Formula & Symmetry & Method & Result \\
\hline
orthorhombic TlAgSe & Pnma & r²SCAN & avg. Bader charge (Tl) 0.50 e; avg. Bader charge (Ag) 0.26 e; avg. Bader charge (Se) -0.76 e \\
LaCuAg & C2/m & r²SCAN & avg. Bader charge (La) 1.39 e; avg. Bader charge (Cu) -0.62 e; avg. Bader charge (Ag) -0.77 e \\
cubic CaYGa$_{2}$ & Fm$\bar{3}$m & r²SCAN & avg. Bader charge (Ca) 1.29 e; avg. Bader charge (Y) 1.49 e; avg. Bader charge (Ga) -1.39 e \\
AlB2-type ytterbium diboride & - & r²SCAN & avg. Bader charge (Yb) 1.45 e; avg. Bader charge (B) -0.73 e \\
tetragonal W$_{2}$CoRh & I4/mmm & r²SCAN & avg. Bader charge (W) 0.55 e; avg. Bader charge (Co) -0.23 e; avg. Bader charge (Rh) -0.87 e \\
tetragonal V$_{4}$Rh$_{5}$In & P4/mmm & r²SCAN & avg. Bader charge (V) 1.13 e; avg. Bader charge (Rh) -1.00 e; avg. Bader charge (In) 0.48 e \\
orthorhombic SrCuAl$_{2}$ & Cmcm & r²SCAN & avg. Bader charge (Sr) 1.31 e; avg. Bader charge (Cu) -2.30 e; avg. Bader charge (Al) 0.49 e \\
Ca8Zn4Ge5Si3O28 & P1 & r²SCAN & avg. Bader charge (Ca) 1.65 e; avg. Bader charge (Zn) 1.32 e; avg. Bader charge (Ge) 2.43 e; avg. Bader charge (Si) 3.30 e; avg. Bader charge (O) -1.45 e \\
orthorhombic Tm$_{2}$Ni$_{3}$Si$_{5}$ & Ibam & r²SCAN & avg. Bader charge (Tm) 1.62 e; avg. Bader charge (Ni) -0.87 e; avg. Bader charge (Si) -0.13 e \\
tetragonal SrIr$_{2}$Si$_{2}$ & P4/nmm & r²SCAN & avg. Bader charge (Sr) 1.38 e; avg. Bader charge (Ir) -1.67 e; avg. Bader charge (Si) 0.98 e \\
orthorhombic Ca$_{6}$Au$_{5}$Sb & Immm & r²SCAN & avg. Bader charge (Ca) 1.39 e; avg. Bader charge (Au) -1.36 e; avg. Bader charge (Sb) -1.58 e \\
rhombohedral ordered Cs$_{0.5}$Li$_{0.5}$InCl$_{4}$ & R$\bar{3}$ & r²SCAN+rVV10 & avg. Bader charge (Cs) 0.89 e; avg. Bader charge (Li) 0.92 e; avg. Bader charge (In) 1.67 e; avg. Bader charge (Cl) -0.64 e \\
rhombohedral EuC$_{2}$O$_{2}$N$_{2}$ & R3c & r²SCAN & avg. Bader charge (Eu) 1.70 e; avg. Bader charge (C) 1.84 e; avg. Bader charge (O) -1.33 e; avg. Bader charge (N) -1.36 e \\
monoclinic Mn$_{2}$AgAu$_{8}$ & C2/m & r²SCAN & avg. Bader charge (Mn) 1.04 e; avg. Bader charge (Ag) 0.28 e; avg. Bader charge (Au) -0.29 e \\
cubic ScAuZnIn & F$\bar{4}$3m & r²SCAN & avg. Bader charge (Sc) 1.54 e; avg. Bader charge (Au) -1.40 e; avg. Bader charge (Zn) -0.36 e; avg. Bader charge (In) 0.22 e \\
monoclinic Tl$_{3}$Ce$_{2}$VSe$_{6}$ & C2/m & r²SCAN+rVV10 & avg. Bader charge (Tl) 0.55 e; avg. Bader charge (Ce) 1.80 e; avg. Bader charge (V) 1.34 e; avg. Bader charge (Se) -1.10 e \\
trigonal ordered Rb$_{1.5}$K$_{0.5}$SeO$_{3}$ & P$\bar{3}$m1 & r²SCAN & avg. Bader charge (Rb) 0.87 e; avg. Bader charge (K) 0.87 e; avg. Bader charge (Se) 1.92 e; avg. Bader charge (O) -1.22 e \\
KCN5O3 & P2/c & r²SCAN & avg. Bader charge (K) 0.90 e; avg. Bader charge (C) 1.48 e; avg. Bader charge (N) -0.16 e; avg. Bader charge (O) -0.53 e \\
orthorhombic InSbTe$_{3}$ & Pnma & r²SCAN+rVV10 & avg. Bader charge (In) 0.82 e; avg. Bader charge (Sb) 0.61 e; avg. Bader charge (Te) -0.48 e \\
rhombohedral Mg$_{4}$Ni$_{3}$Pd & R$\bar{3}$m & r²SCAN & avg. Bader charge (Mg) 1.57 e; avg. Bader charge (Ni) -1.45 e; avg. Bader charge (Pd) -1.91 e \\
Ba7TeSe5 & Cmcm & r²SCAN+rVV10 & avg. Bader charge (Ba) 1.31 e; avg. Bader charge (Te) -1.50 e; avg. Bader charge (Se) -1.49 e \\
cubic SrPtSi & P2$_{1}$3 & r²SCAN & avg. Bader charge (Sr) 1.41 e; avg. Bader charge (Pt) -2.17 e; avg. Bader charge (Si) 0.76 e \\
monoclinic LiBrO$_{3}$ & P2$_{1}$ & r²SCAN+rVV10 & avg. Bader charge (Li) 0.91 e; avg. Bader charge (Br) 2.17 e; avg. Bader charge (O) -1.03 e \\
La6CO2N2 & C2/m & r²SCAN & avg. Bader charge (La) 1.46 e; avg. Bader charge (C) -2.02 e; avg. Bader charge (O) -1.47 e; avg. Bader charge (N) -1.83 e \\